First-principles data

Compound; Space group; System; Method; Remark; Ballistic conductance per unit width [G₀/nm]; Ballistic conductance normalised to cross-sectional area [×10¹⁵ S/m²]; Bulk-normalized ballistic conductance per area; Bulk-normalized conductivity (CRTA, same τ as bulk); Ballistic conductance relative to the clean film along the same crystal direction
copper (Cu); Fm-3m; free-standing (100) slab, 0.72 nm thick,, slab of 4 atomic layers, ordered O adlayer (7.8 atoms/nm²) on the top surface, 300 K, transport along [011]; r2SCAN meta-GGA; not checked against measurements; 7.54; 0.817; 0.695; 0.546; 0.665